Simulation summary

Compound; Symmetry; Theory; Remark; Result; measured
Ia-3 Sc2O3(100) on P42/nmc ZrO2(001); -; r²SCAN+rVV10 with HSE06 band edges; -; "band offset VBM(Sc2O3) − VBM(ZrO2) 0.659 eV; band offset CBM(Sc2O3) − CBM(ZrO2) 0.652 eV"; -
ZrSe3(001) [P21/m]/Ge(100) [Fd-3m] heterointerface; -; r²SCAN+rVV10 with HSE06 band edges; -; "band offset VBM(ZrSe3) − VBM(Ge) -0.631 eV; band offset CBM(ZrSe3) − CBM(Ge) -0.356 eV"; -
cubic BaTaO3; Pm-3m; r2SCAN; -; net magnetization 0.00 Bohr magnetons per atom; -
Cr(110) on a La2SiO5(−101) substrate; -; r²SCAN+rVV10; -; interfacial distance 1.47 angstrom; -
GeSe(001) [Pnma]/CdZnTe2(100) [P-4m2] [zincblende (110)] heterointerface; -; r²SCAN+rVV10 with HSE06 band edges; -; "band offset VBM(GeSe) − VBM(CdZnTe2) 0.554 eV; band offset CBM(GeSe) − CBM(CdZnTe2) 0.356 eV"; -
VNi3(101) [I4/mmm] on Ba2ZnAs2(110) [Ibam]; -; r²SCAN+rVV10; this method failed a lab check: work of separation; work of interfacial separation 1.60 J/m^2; -
LaOBr/PtSTe vdW heterojunction; -; HSE06 with r²SCAN's spin-orbit shift; -; "calculated bandgap of PtSTe 1.23 eV; calculated bandgap of LaOBr 5.54 eV"; -
Mo(110) on an anatase-type TiO2(101) substrate; -; r²SCAN+rVV10; -; interfacial distance 1.70 angstrom; -
Na2Se(111) [Fm-3m] on SrCaSi(001) [Pnma]; -; r²SCAN+rVV10; -; "work of interfacial separation 0.728 J/m^2; shortest nearest-neighbour distance across the interface 3.05 angstrom; interfacial dipole -0.955 eV"; -
InGaAs2(100) [P-4m2] [zincblende (110)] on SiO2(10-11) [P3221], lattice match 2; -; r²SCAN+rVV10; -; shortest nearest-neighbour distance across the interface 1.79 angstrom; -
VH2(110) [Fm-3m] on Ba3W2O9(01-12) [R-3c]; -; r²SCAN+rVV10; -; "shortest nearest-neighbour distance across the interface 1.91 angstrom; interfacial dipole 0.999 eV"; -
PbBi2Te4/SnSe2 vdW heterojunction; -; r²SCAN+rVV10 with HSE06 band edges; this method failed a lab check: barrier for holes; band offset VBM(SnSe2) − VBM(PbBi2Te4) -0.806 eV; -
P21/m V2O5(001) on Pnnm FeAs2(001); -; r²SCAN+rVV10 with HSE06 band edges; -; "band offset VBM(V2O5) − VBM(FeAs2) -1.82 eV; band offset CBM(V2O5) − CBM(FeAs2) -0.311 eV"; -
Pnma NiSi(111) on P63/mmc Al5C3N(0001); -; r²SCAN+rVV10 with HSE06 band edges; this method failed a lab check: a barrier's change between two metals on one substrate; "Φ_Bn 0.818 eV; Φ_Bp 1.48 eV"; -
Pm-3m TbHg(110) on C2/c LiTa3O8(110); -; r²SCAN+rVV10 with HSE06 band edges; "this method failed a lab check: a barrier's change between two metals on one substrate; 4f levels left out"; "Φ_Bn 0.423 eV; Φ_Bp 4.48 eV"; -
NiGe on InP(110); -; r²SCAN with HSE06 band edges; "this method failed a lab check: a barrier's change between two contacts on one III–V crystal; this method failed a lab check: a barrier's change between two nitrides or other such compounds on Si or Ge"; "Φ_Bn 0.253 eV; Φ_Bp 1.08 eV"; -
Ag(100) [Fm-3m]/Ge(111) [Fd-3m] interface, lattice match 3; -; r²SCAN+rVV10 with HSE06 band edges; this method failed a lab check: a barrier's change between two metals on one substrate; "Φ_Bn 0.741 eV; Φ_Bp -0.0701 eV"; Ag on Ge: Schottky barrier for electrons 0.54 eV (300 K, typical value, clean interface, zero field)
I41/a SrZnF4(001) on P-43m Cu3NbS4(100); -; r²SCAN+rVV10 with HSE06 band edges; -; "band offset VBM(SrZnF4) − VBM(Cu3NbS4) -4.32 eV; band offset CBM(SrZnF4) − CBM(Cu3NbS4) 0.758 eV"; -
R-3 CaSnO3(0001) on R-3c Al2O3(0001); -; r²SCAN+rVV10; -; "work of interfacial separation 2.01 J/m^2; shortest nearest-neighbour distance across the interface 1.83 angstrom; interfacial dipole -2.13 eV"; -
GaAs/Al0.5Ga0.5As0.5P0.5 heterojunction, (001) orientation, at the in-plane lattice constant of GaAs; -; HSE06 with spin–orbit coupling; -; "band offset CBM(Al0.5Ga0.5As0.5P0.5) − CBM(GaAs) 0.125 eV; band offset VBM(GaAs) − VBM(Al0.5Ga0.5As0.5P0.5) 0.444 eV; calculated bandgap of GaAs 1.30 eV; calculated bandgap of Al0.5Ga0.5As0.5P0.5 1.87 eV"; -
I4/mmm Sr2ZnN2(001) on P4/nmm SnO(001), fit 2; -; r²SCAN+rVV10; -; "work of interfacial separation 0.430 J/m^2; shortest nearest-neighbour distance across the interface 3.58 angstrom; interfacial dipole -2.30 eV"; -
LiH(100) [Fm-3m] on La2Si2O7(001) [P21/c]; -; r²SCAN+rVV10; -; "work of interfacial separation 0.751 J/m^2; shortest nearest-neighbour distance across the interface 1.87 angstrom; interfacial dipole 0.0828 eV"; -
R-3m Cs2O(0001) on Fd-3m Si(111); -; r²SCAN+rVV10; -; shortest nearest-neighbour distance across the interface 3.69 angstrom; -
I-42d ZnCN2(110) on F-43m GaAs(110); -; r²SCAN+rVV10 with HSE06 band edges; -; "band offset VBM(ZnCN2) − VBM(GaAs) -2.07 eV; band offset CBM(ZnCN2) − CBM(GaAs) 1.55 eV"; -